B2As in C2/m was studied in derived from diffusion Monte Carlo on cohesion (with LDA's fixed nodes) and from the RPA on formation and cohesion (on r2SCAN's orbitals), where its cohesive-energy deficit in the random-phase approximation (RPA) equals 0.33 eV atom⁻¹.
Within derived from diffusion Monte Carlo on cohesion (with LDA's fixed nodes) and from the RPA on formation and cohesion (on r2SCAN's orbitals), BeB12N2 in R-3m is found to have a cohesive-energy deficit in the random-phase approximation (RPA) of 0.38 eV atom⁻¹.